Simulation summary

formula  symmetry  system  theory  remark  result
TaW3S7Se  Cm  neutral S interstitial, 24-atom cell  r2SCAN+D3(BJ)  doubtful: the average over energy may be far from the value at the Fermi level itself, and can even change the other way  density of states within about 0.4 eV of the Fermi energy 0.213 states/eV per atom
VPd<sub>3</sub>  P6<sub>3</sub>/mmc  -  DFT-LDA  -  magnetic moment per atom 0.27 μB per atom